cubic copper(I) tetracyanoborate (space group #215), uniaxial [001] strain of -4.5% by r²SCAN+D4 → elastic strain energy 1.112 meV/atom, axial stress under uniaxial loading (tensile positive) -0.482 GPa
trigonal AlSiP (space group #156), uniaxial [0001] strain of -3% by WC → elastic strain energy 9.165 meV/atom, axial stress under uniaxial loading (tensile positive) -4.687 GPa
TeP2O6F2 (space group P-3), +1% biaxial strain in the (0001) plane by rVV10 → elastic strain energy 0.419 meV/atom, ⟨σ∥⟩ (tension positive) 0.457 GPa
orthorhombic In4S4TeSe (space group #44), [010], [001] shear strain component = +4.5% by CHGNet 0.3.0 (machine-learned potential) → elastic strain energy 0.719 meV/atom, σ_shear 0.170 GPa
Mn3Pt2 (space group P4/mmm), +2% uniaxial strain along [100] by DFT-r2SCAN (remark: not the ground state; doubtful) → elastic strain energy 2.564 meV/atom, axial stress under uniaxial loading (tensile positive) 2.357 GPa
trigonal ordered WS0.75Se1.25 (space group #156), +1.2% biaxial strain parallel to (0001) by PET-OMAD-S+D3(BJ) (machine-learned potential) → elastic strain energy 4.515 meV/atom, ⟨σ∥⟩ (tension positive) 3.291 GPa
trigonal GeSi5 (space group #156), -2.25% biaxial strain parallel to (0001) by DFT (LDA) → elastic strain energy 14.44 meV/atom, ⟨σ∥⟩ (tension positive) -5.248 GPa
Sr2Ta2O7 (space group Cmcm), +2.25% shear strain between [100] and [001] by DFT-r2SCAN → elastic strain energy 2.352 meV/atom, σ_shear 2.390 GPa
orthorhombic Cd3PbSe3Te (space group #25), -1.5% biaxial strain parallel to (010) by MACE-MPA-0+D3(BJ) (machine-learned potential) → elastic strain energy 1.534 meV/atom, ⟨σ∥⟩ (tension positive) -0.480 GPa
orthorhombic Cu2GeS2Te (space group #44), uniaxial [010] strain of -2% by DFT-r2SCAN → elastic strain energy 2.751 meV/atom, axial stress under uniaxial loading (tensile positive) -2.138 GPa
Ta3Pd2 (space group I4/mmm), +2% biaxial strain in the (001) plane by DFT-r2SCAN (remark: doubtful) → elastic strain energy 11.65 meV/atom
tetragonal Ga2Se2Te (space group #109), -3% axial strain along [001] at fixed cross-section by DFT-r2SCAN → elastic strain energy 3.856 meV/atom, axial stress under uniaxial loading (tensile positive) -1.451 GPa
1T-tin(IV) sulfide, [11-20], [1-100] shear strain component = +3% by rev-vdW-DF2 → elastic strain energy 2.880 meV/atom, σ_shear 1.331 GPa
rhombohedral YKS2 (space group #166), (11-20) biaxial strain, ε∥ = +2%, ε⊥ = 0 by WC → elastic strain energy 6.813 meV/atom, ⟨σ∥⟩ (tension positive) 2.063 GPa
rhombohedral In2ScLaO6 (space group #148), uniaxial [11-20] strain of +0.8% by SevenNet-l3i5+D3(BJ) (machine-learned potential) → elastic strain energy 0.483 meV/atom, axial stress under uniaxial loading (tensile positive) 1.271 GPa
triclinic ordered Sr0.5Ca0.5Sb2 (space group #2), +1% biaxial strain parallel to (001) by DFT-HSE06 → elastic strain energy 1.449 meV/atom, ⟨σ∥⟩ (tension positive) 0.746 GPa
In4AsPBi2 (space group I-4), +1.5% biaxial strain in the (001) plane by N12 → elastic strain energy 2.494 meV/atom, ⟨σ∥⟩ (tension positive) 0.842 GPa
zinc-blende ZnSe (space group #216), uniaxial [110] strain of +3% by r²SCAN+D3(BJ) → elastic strain energy 4.698 meV/atom, axial stress under uniaxial loading (tensile positive) 2.383 GPa
tetragonal AuY2LiO2Te2 (space group #115), uniaxial [100] strain of +0.8% by PET-OMat-S (machine-learned potential) → elastic strain energy 0.382 meV/atom, axial stress under uniaxial loading (tensile positive) 0.755 GPa
trigonal In6NP2As3 (space group #156), +1% biaxial strain parallel to (0001) by GFN1-xTB (tight binding) → elastic strain energy 1.384 meV/atom, ⟨σ∥⟩ (tension positive) 0.917 GPa
TiSn3S3Se5 (space group P3m1), +0.8% uniaxial strain along [1-100] by rVV10 → elastic strain energy 0.124 meV/atom, axial stress under uniaxial loading (tensile positive) 0.662 GPa
tetragonal Cu4Ti3 (space group #139), uniaxial [001] strain of -0.5% by EAM (force field) (remark: doubtful: it relaxed to a cell whose proportions differ from the given one's by over 8%) → elastic strain energy -0.018 meV/atom, axial stress under uniaxial loading (tensile positive) -0.197 GPa
orthorhombic Ba4SeS2Te (space group #47), uniaxial [001] strain of +1.5% by MACE-MPA-0 (machine-learned potential) → elastic strain energy 1.350 meV/atom, axial stress under uniaxial loading (tensile positive) 0.772 GPa
MgZnTe2 (space group Pmc21), +1.2% biaxial strain in the (100) plane by DFT-PBEsol → elastic strain energy 2.023 meV/atom, ⟨σ∥⟩ (tension positive) 0.884 GPa
orthorhombic boron nitride (space group #42), [001], [010] shear strain component = +1.8% by rVV10 → elastic strain energy -0.029 meV/atom, σ_shear -0.060 GPa
triclinic ordered MgAs0.5P3.5 (space group #1), +2% biaxial strain parallel to (001) by r²SCAN+D3(BJ) → elastic strain energy 5.835 meV/atom, ⟨σ∥⟩ (tension positive) 2.302 GPa
hexagonal nitrogen (space group #194), uniaxial [11-20] strain of +1.5% by DFT (LDA) → elastic strain energy -0.014 meV/atom, axial stress under uniaxial loading (tensile positive) 0.040 GPa
monoclinic VAgF6 (space group #12), uniaxial [010] strain of +1% by DFT-PBEsol → elastic strain energy 0.042 meV/atom, axial stress under uniaxial loading (tensile positive) 0.099 GPa
trigonal ordered MoS0.5Te1.5 (space group #164), -1% biaxial strain parallel to (0001) by BEEF-vdW → elastic strain energy 2.634 meV/atom, ⟨σ∥⟩ (tension positive) -1.613 GPa
tetragonal Mg4CdS4Se (space group #119), -1.5% biaxial strain parallel to (110) by DFT-r2SCAN → elastic strain energy 1.830 meV/atom, ⟨σ∥⟩ (tension positive) -0.834 GPa
orthorhombic Be3CdS3Se (space group #25), +3% axial strain along [100] at fixed cross-section by TM → elastic strain energy 6.532 meV/atom, axial stress under uniaxial loading (tensile positive) 4.105 GPa
orthorhombic zinc metagermanate (space group #38), uniaxial [010] strain of +1.6% by r²SCAN+D3(BJ)-ATM → elastic strain energy 2.348 meV/atom, axial stress under uniaxial loading (tensile positive) 3.370 GPa